First-principles data

Calculations on the (11-20) GaAlN2 surface (No. 156) (9.4 Å slab) with HSE06 hybrid DFT yield an ionization energy of 6.6 eV. Calculations on cubic perovskite NaTaO3 with HSE06@PBE yield a calculated energy gap of 4.2 eV. Experimentally, NaTaO3 (perovskite, Pnma) has a band gap of 4.0 eV (approximate).